Simulation summary

When RbLuHf2O6 (P21/m) is calculated with r2SCAN+rVV10, the crystallographic density D_x is 9.03 g/cm3, the signed distance to the hull of all other phases (positive above) is 95 meV/atom and the cohesion energy is 7.06 eV per atom.
We ran r²SCAN on LiGdO2 (C2/m) and found that its crystallographic density D_x is 7.06 g/cm3, its signed distance to the hull of all other phases (positive above) is 11 meV/atom and its cohesion energy is 5.88 eV per atom.
When tetragonal Fe₂MnSi (P4/mmm) is calculated with GGA-PBE, the crystallographic density D_x is 7.07 g/cm3, the signed distance to the hull of all other phases (positive above) is 81 meV/atom, the cohesion energy is 4.82 eV per atom and the density of states at the Fermi level is 0.88 per eV per atom.
When tetragonal aluminum thiophosphate (P4₂/nmc) is calculated with r2SCAN+rVV10, the crystallographic density D_x is 2.05 g/cm3 and the cohesion energy is 3.93 eV per atom.
When cubic Pt₃Ga₄Sn₃ (Im3̄m) is calculated with r²SCAN, the crystallographic density D_x is 10.54 g/cm3, the cohesion energy is 4.18 eV per atom and the density of states at the Fermi level is 0.55 per eV per atom.
When orthorhombic Ru₂OsIr (Pmm2) is calculated with r²SCAN, the crystallographic density D_x is 17.60 g/cm3, the signed distance to the hull of all other phases (positive above) is 6 meV/atom, the cohesion energy is 6.99 eV per atom and the density of states at the Fermi level is 0.74 per eV per atom.
When orthorhombic lanthanum borate (Pnma) is calculated with GGA-PBEsol, the crystallographic density D_x is 5.42 g/cm3. In experiments on LaBO3 (high-temperature monoclinic, P21/m), the density is 5.06 g/cm³ (directly measured density).
We ran rev-vdW-DF2 on rhombohedral CuSn₂P₂ (R3̄m) and found that its crystallographic density D_x is 5.73 g/cm3, its signed distance to the hull of all other phases (positive above) is 146 meV/atom and its density of states at the Fermi level is 0.33 per eV per atom.
When Ba4Fe4O11 (Cm) is calculated with r²SCAN, the crystallographic density D_x is 5.93 g/cm3 and the cohesion energy is 5.35 eV per atom.
When Zr3TiNi12 (P-6m2) is calculated with r²SCAN, the crystallographic density D_x is 8.54 g/cm3, the signed distance to the hull of all other phases (positive above) is 8 meV/atom, the cohesion energy is 5.29 eV per atom and the density of states at the Fermi level is 0.17 per eV per atom.
We ran r2SCAN+rVV10 on ramsdellite-type titania and found that its crystallographic density D_x is 3.98 g/cm3, its signed distance to the hull of all other phases (positive above) is 63 meV/atom and its cohesion energy is 6.86 eV per atom. As measured, TiO2 (Pnma) has a density of 3.87 g/cm³ (TiO2-R (ramsdellite)). As measured, TiO2 (phase not stated) has a cohesive energy of 435 kcal/mol.
When hexagonal chromium(III) oxide (P6₃22) is calculated with r2SCAN+U, the crystallographic density D_x is 5.23 g/cm3 and the signed distance to the hull of all other phases (positive above) is 149 meV/atom. Experiment gives Cr2O3 (R-3c) a density of 5.2 g/cm³ (theoretical full density).
We ran r²SCAN on hexagonal Cr₂Fe₃Ni₉P₇ (P6̄) and found that its crystallographic density D_x is 7.12 g/cm3, its signed distance to the hull of all other phases (positive above) is 23 meV/atom, its cohesion energy is 4.61 eV per atom and its density of states at the Fermi level is 0.35 per eV per atom.
We ran r²SCAN on monoclinic YFe₃CoB₄ (P2₁/m) (without spin polarization) and found that its crystallographic density D_x is 6.92 g/cm3, its cohesion energy is 5.59 eV per atom and its density of states at the Fermi level is 0.202 per eV per atom.
When rhombohedral Ba₂Pt (R3̄m) (without spin polarization) is calculated with HSE, the crystallographic density D_x is 5.63 g/cm3.
We ran r²SCAN on tetragonal cesium hydrosulfide (P4mm) and found that its crystallographic density D_x is 3.43 g/cm3 and its cohesion energy is 2.91 eV per atom.